First-principles data

DFT (r2SCAN) gives Rh₅Hf in Cmmm a NN Rh–Rh separation of 2.67 angstrom and a shortest Hf–Rh distance of 2.74 angstrom.
hybrid DFT (HSE06) predicts that TlAgCrCl6 in C2 has a magnitude of the largest Cr magnetic moment within atomic spheres of 2.74 Bohr magnetons, a magnitude of the largest Ag magnetic moment within atomic spheres of 0.40 Bohr magnetons and a magnitude of the largest Cl magnetic moment within atomic spheres of 0.12 Bohr magnetons.
DFT (r2SCAN) predicts that RhCr in Cmmm has a V_zz at the Cr nucleus of 0.52 ×10²¹ V/m², a η_Q(Cr) of 0.77, a Cr quadrupolar coupling constant C_Q (absolute value) of 1.88 MHz, a highest NQR transition frequency for Cr of 1.03 MHz, a V_zz at the Rh nucleus of -1.78 ×10²¹ V/m² and a η_Q(Rh) of 0.35.
DFT (r2SCAN) predicts that RuVNb₂ in P4/mmm has an average Bader volume per Nb atom of 15.6 Å^3, an average Bader volume per V atom of 12.6 Å^3 and an average Bader volume per Ru atom of 19.0 Å^3.
r2SCAN+rVV10 predicts that SnTeSe in Pnma has a 5s orbital population per Sn atom (occupied states) of 1.7, a barycentre of the filled part of the Sn 5s band referenced to the Fermi energy of -6.77 eV, a 5p orbital population per Sn atom (occupied states) of 2.0, a 5s orbital population per Te atom (occupied states) of 1.9, a barycentre of the filled part of the Te 5s band referenced to the Fermi energy of -11.54 eV and a 5p orbital population per Te atom (occupied states) of 4.1.
DFT (r2SCAN) predicts that Pd₉ZrHf₂ in P4/mmm has a shear modulus of 85.4 GPa, a Young's modulus of elasticity of 223 GPa, a Poisson ratio of 0.31, a theoretical density of 12.3 g/cm3, a hydrostatic bulk modulus of 193 GPa and a Ranganathan–Ostoja-Starzewski anisotropy index of 0.23.
DFT (r2SCAN) predicts that CuLaGe in I4₁md has an unscreened plasma frequency of 1.88 eV, an RMS Fermi velocity of 1.99 ×10⁵ m/s, a ρ_0λ product of 31.6 ×10⁻¹⁶ Ω m², a lowest free-carrier plasma energy of 1.88 eV, a ħω_p (max) of 1.89 eV and a product of resistivity and electron mean free path along the most favourable axis of 30.2 ×10⁻¹⁶ Ω m².
r2SCAN+rVV10 gives La6P2TeS3 in C2/m a hyperbolic bandwidth of 0.00 eV and a mean imaginary part of the interband dielectric function from 800 to 2500 nm of 7.4.